DFT results

Compound, Space group, System, Theory, Cleavage energy E_cl [J/m^2]
zirconium trisulphide (ZrS3), No. 11, "2D sheet, 1-layer slab", r²SCAN+D3(BJ), 0.36
CaPS3, No. 148, "2D sheet, 2-layer", r²SCAN+D3(BJ), 0.26
InGaSSe2, R3m, "sheet, 3 layers", PET-OMat-S+D3(BJ) (machine-learned potential), 0.43
CoTe, P4/nmm, "sheet, 4 layers", r²SCAN+rVV10, 0.58
Mg2BrI3, No. 6, "2D sheet, 2-layer", rVV10, 0.26
HfZrS4, C2/c, "sheet, 2 layers", rVV10, 0.40
La2SnI2, No. 164, "2D sheet, 2-layer", PET-OMat-S+D3(BJ) (machine-learned potential), 0.23
TaMoSe3Te, No. 8, "2D sheet, 2-layer", rVV10, 0.46
Ag2TeCl6, R-3, "sheet, 2 layers", rev-vdW-DF2, 0.23
Hf2TaS5Te, No. 8, "2D sheet, 1-layer slab", r²SCAN+D3(BJ), 0.35
Hf2VSnS8, P2/m, "sheet, 2 layers", r²SCAN+D3(BJ), 0.34
SnAt2, No. 186, "2D sheet, 1-layer slab", r²SCAN+rVV10, 0.23
Zr2VS4Te2, Cm, "sheet, 1 layer", rVV10, 0.33
InSb3S6, No. 36, "2D sheet, 1-layer slab", r²SCAN+D3(BJ), 0.40
Hf2Ti2Se5Te3, Pm, "sheet, 1 layer", r²SCAN+D3(BJ), 0.35
Zr4SnSe10, No. 12, "2D sheet, 2-layer", HSE06+D3, 0.25
InSbS2Se, P21/m, "sheet, 2 layers", r²SCAN+D3(BJ)-ATM, 0.41
PbMnBr4, P2/m, "sheet, 1 layer", r²SCAN+rVV10, 0.18
WMoS3Se, No. 26, "2D sheet, 2-layer", rVV10, 0.49
YGaI4, No. 12, "2D sheet, 1-layer slab", DFT (LDA), 0.18
In3GaSe4, No. 8, "2D sheet, 1-layer slab", rVV10, 0.32
ZrP2O6F2, No. 164, "2D sheet, 3-layer", HSE06+D3, 0.20
AsP, No. 166, "2D sheet, 1-layer slab", rVV10, 0.38
TeAsCl, P63mc, "sheet, 2 layers", PET-OMat-S+D3(BJ) (machine-learned potential), 0.45